Crystal	Symmetry	System	Theory	DOS within ~0.4 eV of EF [states/eV per atom]
Hf₄Nb₂C₃N₃	P2/m	-	MS0	0.267
TiNb2Al9	Fmmm	neutral O interstitial, 36-atom cell	OFR2	0.309
ordered Mg₀.₅Zn₁.₅LaAl₂	P4̄m2	neutral Znᵢ center, 30-atom cell	PBEsol	0.310
titanium trialuminide (TiAl₃)	I4/mmm	Bi(Ti) center (site 2 of 2), 25% Bi	r²SCAN	0.343